compound & space group & case & theory & remark & result \\
\hline
tetragonal Cu3MgBa2As4 & P-4m2 & - & r2SCAN & - & DOS near E_F (about ±0.4 eV) 0.212 states/eV per atom \\
orthorhombic ordered Ta0.75Nb0.25W & Pmmm & Sc_Ta (site 1 of 2), x_Sc = 16.7% & PBEsol & - & DOS near E_F (about ±0.4 eV) 0.865 states/eV per atom \\
HgP2 & P-3m1 & neutral P vacancy, 27-atom cell & LDA & - & DOS near E_F (about ±0.4 eV) 0.211 states/eV per atom \\
tetragonal GaRh2V & P4/mmm & v_Ga⁰, supercell of 32 atoms & r2SCAN & - & DOS near E_F (about ±0.4 eV) 0.735 states/eV per atom \\
rhombohedral PdPt6La2B & R-3m & - & HSE06 & - & DOS near E_F (about ±0.4 eV) 0.441 states/eV per atom \\
Sc3URe8 & P3m1 & neutral Re-on-Sc antisite (next to 12 Re, 1 Sc and 3 U), 36-atom cell & PBEsol & - & DOS near E_F (about ±0.4 eV) 1.090 states/eV per atom; spin polarisation near the Fermi level 4.77 %; total spin magnetic moment of the cell 1.754 μ_B; maximum atom-resolved spin moment 0.454 μ_B \\
TaV2Ni6Zn3 & Cmmm & - & HSE06 & - & DOS near E_F (about ±0.4 eV) 0.405 states/eV per atom; Hill shear modulus 88.80 GPa; Hill-averaged Young's modulus 229.6 GPa; ΔE_mix vs. P4/mmm VNi2Zn and P4/mmm TaNi2Zn -17.66 meV atom⁻¹; Poisson's ratio (Hill) 0.293; v_L (polycrystal) 5.638 km s⁻¹ \\
tetragonal Cu2AgNi & P4/mmm & - & AM05 & - & DOS near E_F (about ±0.4 eV) 0.721 states/eV per atom \\
trigonal HfMnAs2 & P-3m1 & - & optB88-vdW & - & DOS near E_F (about ±0.4 eV) 0.508 states/eV per atom; spin polarisation near the Fermi level -15.73 %; maximum atom-resolved spin moment 3.175 μ_B \\
tetragonal Bi2O2Te & I4/mmm & Gd_Bi, sublattice concentration 1/10 & r2SCAN & - & DOS near E_F (about ±0.4 eV) 0.022 states/eV per atom; spin polarisation near the Fermi level 2.12 %; total spin magnetic moment of the cell 7 μ_B; maximum atom-resolved spin moment 6.933 μ_B \\
triclinic InPtF6 & P-1 & - & SCAN+rVV10 & - & DOS near E_F (about ±0.4 eV) 0.326 states/eV per atom \\
tetragonal Pd14NbSc & P4/mmm & - & OFR2 & - & DOS near E_F (about ±0.4 eV) 1.013 states/eV per atom \\
rhombohedral Ni2PdCo2 & R3m & Li_Pd, x_Li = 14.3% & r2SCAN & - & DOS near E_F (about ±0.4 eV) 0.980 states/eV per atom; spin polarisation near the Fermi level -72.27 %; total spin magnetic moment of the cell 37.74 μ_B; maximum atom-resolved spin moment 1.994 μ_B \\
Y2Ru2O7 & Fd-3m & Sn substituting for Y, 1 in 8 & r2SCAN & - & DOS near E_F (about ±0.4 eV) 0.222 states/eV per atom; spin polarisation near the Fermi level -99.01 %; total spin magnetic moment of the cell 15 μ_B; maximum atom-resolved spin moment 1.306 μ_B \\
tetragonal InZnPd2 & P4/mmm & Hg_In, sublattice concentration 1/8 & BEEF-vdW & - & DOS near E_F (about ±0.4 eV) 0.376 states/eV per atom \\
monoclinic WNb2Se2S4 & Cm & - & r2SCAN+D3(BJ) & - & DOS near E_F (about ±0.4 eV) 0.318 states/eV per atom \\
hexagonal SnAg2La & P63/mmc & Ge_Sn, sublattice concentration 1/8 & PBEsol & - & DOS near E_F (about ±0.4 eV) 0.613 states/eV per atom \\
orthorhombic CuSrO2 & Cmcm & Zr_Cu, sublattice concentration 1/8 & PBEsol & - & DOS near E_F (about ±0.4 eV) 0.287 states/eV per atom \\
Cu2VS4 & - & As substituting for S in a sheet, 1 in 16 & PBEsol & - & DOS near E_F (about ±0.4 eV) 0.351 states/eV per atom \\
trigonal Cu2Pt7 & P-31m & Au_Cu, sublattice concentration 1/6 & r2SCAN+rVV10 & - & DOS near E_F (about ±0.4 eV) 1.042 states/eV per atom \\
T′-CuLa2O4 & I4/mmm & Br_O (4-fold site), x_Br = 5% & HSE06 & - & DOS near E_F (about ±0.4 eV) 0.081 states/eV per atom \\
NiAs-type ScTe & P63/mmc & - & HSE06 & - & DOS near E_F (about ±0.4 eV) 0.518 states/eV per atom \\
monoclinic Ni2LaO4 & C2/c & - & PBEsol & doubtful: it relaxed to a cell whose proportions differ from the given one's by over 8% & DOS near E_F (about ±0.4 eV) 0.611 states/eV per atom; spin polarisation near the Fermi level -50.62 %; maximum atom-resolved spin moment 0.399 μ_B \\
hexagonal Bi5HfLa3 & P63/mcm & - & vdW-DF & - & DOS near E_F (about ±0.4 eV) 0.332 states/eV per atom \\
hexagonal Ga4Co2Zr3 & P-6 & Co_Ga⁰ (9-fold site), supercell of 27 atoms & r2SCAN & - & DOS near E_F (about ±0.4 eV) 0.661 states/eV per atom \\
pyrite IrO2 & - & - & PBEsol & - & DOS near E_F (about ±0.4 eV) 0.610 states/eV per atom \\
orthorhombic Ga3PdSc4 & Pmm2 & - & HSE03 & - & DOS near E_F (about ±0.4 eV) 0.585 states/eV per atom \\
hexagonal AuLaSi & P63/mmc & - & r2SCAN+SOC & - & DOS near E_F (about ±0.4 eV) 0.479 states/eV per atom \\
hexagonal AlNi3U2 & P63/mmc & - & PBEsol & - & DOS near E_F (about ±0.4 eV) 1.794 states/eV per atom; spin polarisation near the Fermi level 17.94 %; maximum atom-resolved spin moment 0.809 μ_B \\
trigonal Sn2Ni2ScLa & P-3m1 & - & optB88-vdW & - & DOS near E_F (about ±0.4 eV) 0.661 states/eV per atom; Hill shear modulus 42.39 GPa; Hill-averaged Young's modulus 109.7 GPa; second-order elastic constant C11 165.3 GPa; second-order elastic constant C12 82.75 GPa; second-order elastic constant C13 51.35 GPa \\
cubic Fe4VTa & F-43m & - & PBEsol+SOC & doubtful & DOS near E_F (about ±0.4 eV) 1.326 states/eV per atom; magnitude of the largest atomic orbital magnetic moment 0.093 μ_B \\
hexagonal Co6NbTi & P-6m2 & Sn_Nb, sublattice concentration 1/6 & HSE06 & - & DOS near E_F (about ±0.4 eV) 0.593 states/eV per atom \\